Computed values

We ran DFT (r2SCAN) on Co$_6$Ga$_5$Ge (space group Cmmm) (remark: metallic, and in good metals electrons carry most of the heat) and found that its bulk over shear modulus is 2.15, its longitudinal sound speed is 5.74 km/s, its transverse sound speed is 3.08 km/s, its mean sound speed is 3.44 km/s, its Debye temperature is 451 K and its minimum lattice thermal conductivity is 1.3 W/(m K).